First-principles data

| Crystal | Symmetry | System | Functional | Remark | Result | experiment |
|---|---|---|---|---|---|---|
| monoclinic ZrNbV₄ | #8 | - | r²SCAN | - | calculated band gap 0.00 eV | - |
| cubic TaCu₂ | #227 | -0.8% biaxial strain in the (110) plane | MACE-MPA-0 (machine-learned potential) | - | volume 13.6 Å³/atom | - |
| cubic Cu₆MnO₈ | #225 | - | LDA | - | net magnetic moment 0.14 μB/atom | - |
| KLiSe | P4/nmm | - | MS2 | doubtful: it includes the strain energy of another functional's geometry | formation energy -1.30 eV/atom | - |
| hexagonal BaAg₂Ge₃ | #191 | - | SevenNet-l3i5 (machine-learned potential) | - | bulk modulus 58 GPa | - |
| orthorhombic K₃Na₆SbAs₂O₁₂ | #23 | - | HSE06 | - | calculated smallest direct gap 4.867 eV | - |
| CaNiSi2 | R-3m | - | r²SCAN | - | bulk modulus 92 GPa | - |
| monoclinic RbTlIn₂Cl₄ | #10 | - | PBEsol | doubtful | hole mass (harmonic mean over directions) 0.382 m_e | - |
| Sr4Ir4Ga2SiGe | I4mm | +2.4% uniaxial strain along [100] | r²SCAN | - | volume 23.5 Å³/atom | - |
| MgCdHg2Se4 | Pmm2 | - | PBEsol | - | bulk modulus 50 GPa | - |
| cubic CrPt₇ | #225 | - | vdW-DF2 | - | net magnetic moment 0.46 μB/atom | - |
| orthorhombic HfCoGe | #62 | +1% uniaxial strain along [010] | PBEsol | - | volume 14.8 Å³/atom | - |
| monoclinic InNbP₂O₈ | #12 | - | HSE06 | - | volume 16.4 Å³/atom | - |
| orthorhombic Cu₂Au₃Ge | #65 | - | PET-MAD-S 1.6 (machine-learned potential) | doubtful: it relaxed to a cell whose proportions differ from the given one's by over 8% | lowest optical phonon at the zone centre (negative if imaginary) 23.84 cm⁻¹ | - |
| Ag2Cu5 | I4/mmm | - | HSE06 | - | calculated band gap 0.00 eV | - |
| tetragonal beta-Bi₂O₃ | - | +1% uniaxial strain along [110] | WC | - | calculated band gap 1.76 eV | unstrained Bi2O3 (β, P-421c): band gap 2.58 eV (indirect) |